Q: What does r2SCAN+rVV10 with HSE06 band edges give for AuSn(10-10) on top of InGaN₂(010) [wurtzite (10-10)] (remark: this method failed a lab check: a barrier's change between two metals on one substrate)?
A: The electron injection barrier is 0.0710 eV and the hole injection barrier is 1.52 eV.